Task: estimate the PET-MAD-S 1.6 (machine-learned potential) result for CdY2Ag (P4/mmm).
Answer: V/N 24.9 Å³ per atom

Q: What does PET-MAD-S 1.6 (machine-learned potential) give for Ba₂RhCu₂ (R3̄m)?
A: The Voigt–Reuss–Hill shear modulus is 9.55 GPa, the VRH-averaged elastic modulus E is 25.89 GPa, the c11 is 72.92 GPa, the c12 is 45.45 GPa, the c13 is 1.18 GPa and the c33 is 49.64 GPa.

Q: What does r2SCAN+rVV10 give for SnGeIn2S5 (R3m)?
A: The wavenumber of the lowest-lying optical phonon at the Brillouin zone centre (negative if imaginary) is 29.23 cm-1.

Task: estimate the r2SCAN result for PdWP2 (P63/mmc).
Answer: formation energy -0.41 eV per atom

Task: estimate the HSEsol result for YNi₄Sn (Cmmm).
Answer: computed energy band gap 0.00 eV

Q: What does PBEsol give for InGaSb2 (P3m1)?
A: The c44 is 19.85 GPa, the isotropic Poisson ratio (VRH) is 0.277, the estimated Vickers hardness (empirical correlation) is 3.647 GPa, the aggregate compressional wave velocity V_P is 3.727 km s⁻¹, the aggregate shear-wave velocity V_S is 2.071 km s⁻¹ and the Debye characteristic temperature from elastic data is 217.3 K.

Q: What does HSE06 give for CaZr₂Ir₂ (I4/mmm)?
A: The DOS within ~0.2 eV of E_F is 0.542 states/eV per atom.

Task: estimate the r2SCAN result for In3SbSe2 (I4/mmm) (+2.4% uniaxial strain along [110]).
Answer: DOS within ~0.2 eV of E_F 0.294 states/eV per atom, E_strain 3.143 meV per atom and uniaxial stress (tension positive) 1.612 GPa

Task: estimate the r2SCAN result for MnZnSi (P4/nmm) (remark: not the ground state).
Answer: formation energy -0.11 eV per atom

Task: estimate the BEEF-vdW result for ZrTi₂CuIn₂ (I4/mmm).
Answer: V/N 18.8 Å³ per atom

Task: estimate the PBEsol result for Sn2PbSi (P-6m2) (-2% uniaxial strain along [0001]) (remark: without LO-TO splitting).
Answer: highest phonon wavenumber at q = 0 (without LO–TO splitting) 409 cm-1

Q: What does PBEsol give for YSF (Pnma)?
A: The average high-frequency dielectric constant is 4.610 and the direction-averaged n(0) is 2.147.

Q: What does r2SCAN+D3(BJ) give for TlNbO₃ (thallium metaniobate) (R3m)?
A: The electron effective mass is 1.06 m_0.

Task: estimate the PBEsol+D3(BJ) result for Rb2Ca2SbBi (P4mm).
Answer: V/N 38.1 Å³ per atom

Task: estimate the r2SCAN result for Pb4SSe2Te (P4/mmm).
Answer: formation energy -0.61 eV per atom

Task: estimate the PBEsol result for Cu2Ni (Cmcm).
Answer: ρ(300 K) 2.6 μΩ cm